Calculated properties

Formula & Space group & Case & Theory & Remark & Result \\
\hline
amorphous InGaZnO4 of low density (5.53 g/cm³) & - & O atom (bonded to 1 Ga and 2 Zn at 1.81 to 1.94 Å), defect-free, quenched sample 8 & LAK on r²SCAN geometries & such values missed their lab check; a learned potential made the glass & quadrupole coupling C_Q of ¹⁷O 4.01 MHz \\
alpha-quartz SiO$_2$ & P3$_2$21, trigonal & complex of a missing oxygen atom and silicon-site boron, charge +1, atom: O with 3 Si at 1.77 to 1.82 Å, 1.8 Å from the defect & r²SCAN ΔSCF & such values missed their lab check; an unsure alignment & core-level O 1s binding-energy shift (relative to the perfect crystal) 2.99 eV; initial-state part of the O 1s shift (relative to the perfect crystal) 3.38 eV \\